{"compound": "amorphous SiO2 with 4.1 OH per nm²", "system": "surface O atom (bonded to Si, and to Hf of the adsorbate; 0.2 Å below the adsorbate-free surface's top heavy atom; one of 3 alike) beside the adsorbed product of the step O-H* + (O)2Hf(NEtMe)2* → (O)3Hf(NEtMe)* + HNEtMe (earlier: Hf(NEtMe)4 binds at O-H and loses NEtMe as HNEtMe, then the grafted group loses NEtMe as HNEtMe to another O-H), coverage 0.69 per nm²", "method": "r2SCAN on r2SCAN+rVV10 geometries", "remark": "one small patch, and a learned potential made the glass; the surface is metastable, as it has a lower form; the product may have lower forms", "Bader charge of O (ground state) [e]": -1.49, "Bader charge of O (with the core hole, counting its charge) [e]": -0.85, "range of the initial-state O 1s shifts over the like atoms (highest less lowest) [eV]": 0.21}
{"compound": "monoclinic HfO2", "space_group": "P21/c", "system": "N on O's site next to Sn on Hf's site, charge -1, on the O site with 4 Hf at 2.14 to 2.25 Å", "method": "DFT-r2SCAN", "Bader charge of O (one atom 3.6 Å from the defect's centre) [e]": -1.36, "Bader charge of O (one atom 4.7 Å from the defect's centre) [e]": -1.30, "Bader charge of O (one atom 5.0 Å from the defect's centre) [e]": -1.30}